Computed values

Ca4CeN4 (101) surface (space group C2/m, monoclinic)
functional: r2SCAN
specific surface energy: 0.75 J m⁻²

Co2As2O5 (space group P-1, triclinic)
functional: r²SCAN+U
heat of formation: -1.35 eV/atom

Mg4In2N (space group I41/amd, tetragonal)
functional: r2SCAN
heat of formation: -0.41 eV/atom

LaAsO3 (space group P21/m, monoclinic)
functional: r²SCAN+rVV10
theoretical density: 6.21 g/cm3
decomposition energy (negative if stable): -52 meV atom⁻¹
cohesive energy per atom: 5.89 eV/atom

Ag2PdPt3S8 (space group P2/m, monoclinic)
functional: HSE06
calculated band gap: 0.77 eV

Y2Co2Al (013) surface (space group Immm, orthorhombic)
functional: r2SCAN
workfunction: 3.48 eV

BaCd2O3 (space group Pmmn)
functional: HSE06 with spin-orbit coupling where it matters, over all directions
electron effective mass m*: 0.30 mₑ

HgCd16Zn7Se16S8 (space group Pm, monoclinic)
functional: HSEsol
calculated band gap: 1.81 eV

CaHfSb2 (space group R-3m)
functional: r²SCAN+rVV10
B_0: 62 GPa

CaPbTe2 (101) surface (space group I41/amd, tetragonal)
functional: r²SCAN+rVV10
specific surface energy: 0.51 J m⁻²

ZnSnAsP (space group I212121, orthorhombic)
functional: r²SCAN+rVV10
heat of formation: -0.25 eV/atom

SrAu11Ga (space group C2/m)
functional: r2SCAN
theoretical density: 15.49 g/cm3
decomposition energy (negative if stable): 7 meV atom⁻¹
cohesive energy per atom: 3.48 eV/atom
D(E_F): 0.24 per eV per atom

BaMn2O4 (space group P21/m), (010) surface
functional: r²SCAN+rVV10
ionization energy: 3.40 eV

NaHgPO4 (space group Cmcm, orthorhombic)
functional: r2SCAN
volume per atom: 12.7 Å³/atom

Eu3InO (space group Pm-3m, cubic)
functional: r2SCAN
remark: the magnetic order is undecided
highest magnetic moment on any atom: 6.65 μB
saturation magnetisation μ_0M_s: 1.96 T
modulus of the electron spin polarization P(E_F): 38 %
min(E_non-FM) − E_FM: -1 meV per magnetic atom

B2 CoGa (space group Pm-3m), (110) surface, slab: large
functional: learned potential, on a structure that it relaxed and DFT didn't
E_ads(N) from an ML potential on its own relaxed geometry without DFT relaxation: 0.52 eV
E_ads(O) from an ML potential on its own relaxed geometry without DFT relaxation: 0.23 eV
E_ads(N) − E_ads(O) from an MLIP (MLIP-relaxed structure, no DFT relaxation): 0.297 eV

Li2MnO2 (space group P-3m1, trigonal), metal: Li
functional: r²SCAN+U
reduction potential vs. Li: 1.08 V
Q_red (first step, Li uptake): 266 mAh/g
oxidative stability limit versus lithium: 1.33 V
gravimetric capacity from lithium released in the initial oxidation step: 266 mAh/g

Sc5SbSe5 (space group C2/m, monoclinic)
functional: r2SCAN
B_0: 69 GPa

LuAlO3 (lutetium orthoaluminate) (space group Pnma, orthorhombic), Zn at an interstitial site (Zn_i)
functional: r²SCAN, against HSE06's band edges
donor ionization energy: 2.71 eV
acceptor level above the VBM: 6.51 eV
deepest defect level measured from the nearest band edge: 2.71 eV

Ca32Ti7WN32 (space group P1, triclinic)
functional: r²SCANh
theoretical density: 3.30 g/cm3
decomposition energy (negative if stable): 9 meV atom⁻¹

Cu17Sn2 (space group R-3m), (0001) surface
functional: r2SCAN
specific surface energy: 1.25 J m⁻²

Hf3Al2N (space group P4132, cubic), neutral N vacancy defect (VN)
functional: r2SCAN
ΔM_tot per vacancy: -2.65 μB

Ga8Sb7N (space group F-43m, cubic)
functional: r2SCAN
magnetic moment per atom: 0.00 μB/atom

Zr24W7N48Te (space group Cm, monoclinic)
functional: HSE06
calculated band gap with SOC: 2.61 eV